Computed values

Calculations on B$_3$Ir$_2$ (#194) with PBEsol+SOC yield a phonon energy at which the cumulative resistivity at 77 K reaches 50% of its total of 9.0 meV. Calculations on TiPt5Ga (P4/mmm) with DFT (r2SCAN) yield a phonon energy at which the cumulative resistivity at 77 K reaches 50% of its total of 11 meV. Calculations on rock-salt lanthanum monotelluride (#225) with PBEsol+SOC yield a phonon energy at which the cumulative resistivity at 77 K reaches 50% of its total of 8.9 meV. Calculations on GeRhSm (#62) with DFT (r2SCAN) yield a phonon energy at which the cumulative resistivity at 77 K reaches 50% of its total of 10 meV. Calculations on RhSiY (#62) with DFT (r2SCAN) yield a phonon energy at which the cumulative resistivity at 77 K reaches 50% of its total of 14 meV. Calculations on LaPPd (#194) with DFT (r2SCAN) yield a phonon energy at which the cumulative resistivity at 77 K reaches 50% of its total of 15 meV. Calculations on Mg4Ir7As6 (Im-3m) with DFT (r2SCAN) yield a phonon energy at which the cumulative resistivity at 77 K reaches 50% of its total of 11 meV. With DFT (r2SCAN), we obtain for Sc2MgRh4In (P4/mmm) a phonon energy at which the cumulative resistivity at 77 K reaches 50% of its total of 15 meV. With DFT (r2SCAN), we obtain for B$_2$Ru$_3$Y (#191) a phonon energy at which the cumulative resistivity at 77 K reaches 50% of its total of 11 meV. With DFT (r2SCAN), we obtain for skutterudite P$_{12}$Ru$_4$Y a phonon energy at which the cumulative resistivity at 77 K reaches 50% of its total of 19 meV. With DFT (r2SCAN), we obtain for Ga$_3$PdSr (#63) a phonon energy at which the cumulative resistivity at 77 K reaches 50% of its total of 12 meV. Calculations on Tb2Pd2In (P4/mbm) with DFT (r2SCAN) yield a phonon energy at which the cumulative resistivity at 77 K reaches 50% of its total of 9.5 meV. Calculations on NiSc (#221) with DFT (r2SCAN) yield a phonon energy at which the cumulative resistivity at 77 K reaches 50% of its total of 13 meV. With PBEsol+SOC, we obtain for AuCaMg$_2$ (#63) a phonon energy at which the cumulative resistivity at 77 K reaches 50% of its total of 8.5 meV. Calculations on AlB2-type hafnium diboride with PBEsol+SOC yield a phonon energy at which the cumulative resistivity at 77 K reaches 50% of its total of 21 meV. With DFT (r2SCAN), we obtain for N$_7$OTi$_8$ (#225) a phonon energy at which the cumulative resistivity at 77 K reaches 50% of its total of 25 meV.